Computed values

compound	space group	method	magnetic moment [Bohr magnetons per atom]	observed
L12 FeNi3	Pm-3m, No. 221	PBEsol	1.20	saturation moment per atom 1.22 μB (single crystal, 300 K, atomically ordered, volume magnetization)